## NiY₃(110) surface [Pnma], 8.3 Å film
TASK results
E_vac − EF: 2.94 eV

## Zr₅Sc₄(110) surface [I4/mmm], 6.7 Å film
r²SCAN results
E_vac − EF: 3.28 eV

## SnZn₂AuSr(100) surface [I4mm], 8.9 Å film
r2SCAN+SOC results
E_vac − EF: 3.31 eV

## Zn₄LaMg₂(100) surface [I4/mmm], 10.4 Å film
r2SCAN+SOC results
E_vac − EF: 4.16 eV

## Pt₃SSe₃Te₂(010) surface [Cm], 5.8 Å film
PBEsol results
E_vac − EF: 5.00 eV

## Sc₂SbS(112̄0) surface [R3m], 7.4 Å film
LDA results
E_vac − EF: 4.13 eV

## Sc5SiSe4, (100) film, about 9 Å thick ({310} on the underlying cubic axes)
PBEsol results
E_vac − EF: 3.22 eV

## Pd₂Pt₈Rh(100) surface [C2/m], 20.3 Å film
r²SCAN results
E_vac − EF: 5.01 eV